compound, space group, method, E_form [eV per atom]
tetragonal Ga2 Nb1 Rh1, No. 123, r2SCAN, -0.5
BaAgBe2Cl8, R-3, r2SCAN, -1.6
monoclinic Ga2 Ni1 Pd1, No. 4, r2SCAN, -0.5
AcCr4Am3O12, Pm, r2SCAN+U, -3.0
monoclinic Eu1 O7 Sc1 Si2, No. 5, r2SCAN, -3.3
Hg2SnI2, Cmmm, r2SCAN+rVV10, -0.3
tetragonal Al3 Cu1 Pr1, No. 107, r2SCAN, -0.5
orthorhombic Ga1 S4 V2, No. 44, r2SCAN, -0.9
tetragonal Au1 Ge2 La1 Pd1, No. 129, r2SCAN, -0.8
tetragonal Co2 P2 Sc1, No. 129, r2SCAN, -0.9
rhombohedral Be1 Cl6 K2 Sn1, No. 146, r2SCAN+rVV10, -1.8
orthorhombic dicobalt boride, No. 70, r2SCAN, -0.2
tetragonal Fr4 Se1 Te1, No. 123, r2SCAN+rVV10, -1.2
tetragonal Nb1 Ni9 Sc2, No. 123, r2SCAN, -0.4
monoclinic Br1 Cl3 Ru1, No. 12, r2SCAN+rVV10, -0.7
tetragonal Ca4 P1 Si1, No. 123, r2SCAN, -0.8